* YCoSb (Pnma): r2SCAN total magnetic moment per atom 0.3 Bohr magnetons per atom
* Y2Ni6B (Fm-3m): r2SCAN total magnetic moment per atom 0.1 Bohr magnetons per atom
* Ti10Ge7 (P-31m): r2SCAN total magnetic moment per atom 0.0 Bohr magnetons per atom
* Hf3MnRu4 (P4/mmm): r2SCAN total magnetic moment per atom 0.0 Bohr magnetons per atom
* TlFeO3 (Pnma): r²SCAN+U total magnetic moment per atom 0.0 Bohr magnetons per atom
* Hf7Co2Bi2 (Imm2): r2SCAN total magnetic moment per atom 0.0 Bohr magnetons per atom
* Gd2Cu2In (P4/mbm): r2SCAN total magnetic moment per atom 3.1 Bohr magnetons per atom
* Hf5Co4Cu (P4/mmm): r2SCAN total magnetic moment per atom 0.3 Bohr magnetons per atom
* Ce6Mg23C (Fm-3m): r2SCAN total magnetic moment per atom 0.2 Bohr magnetons per atom
* NiIr2Pt (I-4m2): r2SCAN total magnetic moment per atom 0.3 Bohr magnetons per atom
* Sr2FeAlO5 (Cmc21): r²SCAN+U total magnetic moment per atom 0.0 Bohr magnetons per atom
* MnTiO3 (R-3c): r²SCAN+U total magnetic moment per atom 0.0 Bohr magnetons per atom
* Co3Nb(PO4)4 (Pm): r²SCAN+U total magnetic moment per atom 0.0 Bohr magnetons per atom
* K2CoI3Br (P21/m): r²SCAN+U+rVV10 total magnetic moment per atom 0.0 Bohr magnetons per atom
* MnOSe (Pnma): r²SCAN+rVV10 total magnetic moment per atom 0.0 Bohr magnetons per atom
* Ni4PtCu4 (I4/mmm): r2SCAN total magnetic moment per atom 0.0 Bohr magnetons per atom